DFT results

compound	system	method	remark	segregation energy from a substitutional site in bulk Cu (negative if bound) (most stable site) [eV]
In at the fcc Cu Σ7 (321)[-111] symmetric tilt GB	one impurity atom per 0.96 nm²	PBEsol	the same calculation in r2SCAN missed its lab check	-0.79